DFT results

rev-vdW-DF2 run on Ti(CH3)Br3* → TiBr3* + CH3* reaction on aluminum-terminated γ-TiAl(110) (remark: this method puts whole depositions too far uphill) finished: reaction energy (each species adsorbed separately) = 0.34 eV
optB88-vdW//r2SCAN+rVV10 run on amorphous Ta2O5 with 4.7 OH per nm², reaction O-H* + HfCl4 → O-HfCl3* + HCl at a full inhibitor layer of butylphosphonic acid (bound by BuPO3H2 + OH* → PC4H10O3* + H2O; 4.7 per nm²), less one molecule per cell,, 1.27 nm² cell (remark: not checked against measurements; one patch of a glass that a learned potential made; the reference layer relaxed to a lower form; the slab has a lower form) finished: reaction energy (from the separated reactants to the separated products) = 0.47 eV
HSE06-D3(BJ)//r2SCAN+rVV10 run on hydroxylated m-ZrO2(-111), bridging OH coverage 4.5 nm⁻², reaction O-H* + Hf(NMe2)4 → O-Hf(NMe2)3* + HNMe2 (Hf(NMe2)4 = tetrakis(dimethylamido)hafnium) at a full inhibitor layer of acetic acid (bound by AcOH + OH* → C2H3O2* + H2O; 4.5 per nm²), less one molecule per cell,, surface cell area 1.33 nm² (remark: not checked against measurements) finished: reaction energy (from the separated reactants to the adsorbed products) = -1.52 eV, reaction energy (from the separated reactants to the separated products) = -2.04 eV
RPBE//rev-vdW-DF2 run on CH3I* dissociation to CH3* + I* on the CoAl(110) surface exposing both Al and Co (remark: not checked against measurements) finished: reaction energy (each species adsorbed separately) = -1.42 eV
r2SCAN+rVV10 run on Ru(0001) (clean surface), reaction [C6H17N2Si]* + CoCp(CO)2 → [C6H17N2Si]Co(C5H5)(CO)* + CO (CoCp(CO)2 = dicarbonyl(cyclopentadienyl)cobalt) at a full inhibitor layer of bis(dimethylamino)dimethylsilane (bound by SiMe2(NMe2)2 → SiC6H17N2* + ½ H2; 1.9 per nm²), surface cell area 1.57 nm² (remark: not checked against measurements) finished: reaction energy (from the separated reactants to the adsorbed products) = 1.15 eV, reaction energy (from the separated reactants to the separated products) = 1.46 eV
RPBE//rev-vdW-DF2 run on the reaction Ni(CH2CHCH2)(Cp)* → Ni(CH2CHCH)(Cp)* + H* on Si-terminated NiSi2(111) (remark: this method puts whole depositions too far uphill) finished: reaction energy (each species adsorbed separately) = -0.18 eV
RPBE//r2SCAN+rVV10 run on Ir(111) whose terrace holds 3.9 F atoms per nm², etch step *IrF + *F → IrF2(g) (the Ir is an adatom, and takes F from the terrace), 1.02 nm² supercell (remark: not checked against measurements; the product is barely a minimum) finished: reaction energy (to the adsorbed products, before desorption) = 0.66 eV
rev-vdW-DF2 run on Cu(acac)2* → Cu(CH3C(O)CHC(CH2)O)(acac)* + H* on Cu(111), acac: acetylacetonate (remark: this method puts whole depositions too far uphill) finished: reaction energy (each species adsorbed separately) = 0.16 eV
r2SCAN+rVV10 run on Si(100)-(2×1), with one H on each dimer atom, etch step (*Si)2(*SiH)SiCl + HCl(g) → (*Si)(*SiH)SiCl2 + *SiH (HCl breaking the Si-Si back bond), 1.18 nm² cell (remark: not checked against measurements; other bonds change too) finished: reaction energy (from the separated reactants to the product) = -0.14 eV
r2SCAN+rVV10 run on Co native oxide surface model: wurtzite CoO(0001), 5.7 OH/nm², all bridging, reaction HfCl4 → HfCl4* (between the inhibitors) at a full inhibitor layer of aniline (bound by aniline + OH* → C6H6N* + H2O; 3.6 per nm²), surface cell area 1.40 nm² (remark: not checked against measurements) finished: reaction energy (from the separated reactants to the adsorbed products) = -2.37 eV
r2SCAN+rVV10 run on amorphous SiO2 with 4.1 OH per 100 Å² of surface, reaction [C2H3O2]* + Mo(PhEt)2 → [C2H3O2]Mo(PhEt)* + PhEt (Mo(PhEt)2 = bis(ethylbenzene)molybdenum) at a full inhibitor layer of acetic acid (bound by AcOH + OH* → C2H3O2* + H2O; 3.4 per nm²), surface cell area 1.45 nm² (remark: not checked against measurements; one patch of a glass that a learned potential made; the separated products may be too high; the slab has a lower form) finished: reaction energy (from the separated reactants to the separated products) = 1.09 eV
ωB97M-V//r2SCAN+rVV10 run on bare a-HfO2, reaction SiMe3(NMe2) → SiMe3* + NMe2* (SiMe3(NMe2) = (dimethylamino)trimethylsilane), surface cell area 1.19 nm² (remark: not checked against measurements; one patch of a glass that a learned potential made) finished: reaction energy (from the separated reactants to the adsorbed products, with the surface annealed) = -2.77 eV